Mg₂BeB in P6₃/mmc
functional: a learned potential, which relaxed it where DFT didn't
volume from machine-learning force field relaxation without DFT refinement: 14.61 Å³ per atom
formation energy after relaxation with a machine-learned potential only: 0.165 eV atom⁻¹
ML-predicted energy above hull at the ML-relaxed geometry: 227 meV per atom